{"formula": "cubic BaF2", "case": "-1.6% biaxial strain in the (110) plane", "xc": "r2SCAN", "density [g/cm³]": 5.004, "mean distance to the nearest neighbour [Å]": 2.649, "shortest distance from Ba to its first shell of neighbours [Å]": 2.649, "longest distance from Ba to its first shell of neighbours [Å]": 2.679, "strain normal to the (110) plane [%]": 1.497, "measured": "unstrained BaF2 (Fm-3m): density = 4.89 g/cm³ (printed as specific gravity)"}
{"formula": "L12 TiCo3", "sg": "Pm-3m", "case": "-0.75% biaxial strain in the (001) plane", "xc": "r2SCAN", "remark": "doubtful", "density [g/cm³]": 8.113, "mean distance to the nearest neighbour [Å]": 2.517, "shortest distance from Ti to its first shell of neighbours [Å]": 2.517, "longest distance from Ti to its first shell of neighbours [Å]": 2.542, "strain normal to the (001) plane [%]": 1.225}